monoclinic ordered Sc2Se1.5S1.5 (space group P2_1/m) by r2SCAN+rVV10 → cell volume per atom 22.6 Å3/atom
trigonal zirconium ditelluride (space group P-3c1), (0001)-oriented surface by r2SCAN+rVV10 → work function φ 5.02 eV